SnSi2 (No. 139) by PET-MAD-S 1.6 (machine-learned potential) -> energy relative to the Pm structure 453.7 meV/atom